According to transition-state theory on rev-vdW-DF2//r2SCAN+rVV10 (no better than guessing on published processes), the initial uptake of WF6 after the inhibitor acetic acid (100 Pa; a full layer wherever it stays) on adsorbate-free TiN(100) paired with non-crystalline Al$_{2}$O$_{3}$ bearing 7.2 OH per square nanometre (partial pressure of the precursor: 10 Pa) (remark: this method missed its lab check on sticking probabilities; first steps on ideal surfaces, not a film's selectivity; one patch of a glass that a learned potential made; the limits are for a further step that takes 1 s or no time; the slab has a lower form; this approach missed its lab check on selectivity; uptake on TiN(100) is rough) has a lower bound of log10 of the TiN(100)-to-Al$_{2}$O$_{3}$ uptake-rate ratio at 250 °C of 3.8 and an upper-bound log10 uptake-rate ratio TiN(100)/Al$_{2}$O$_{3}$ at 250 °C of 15.7.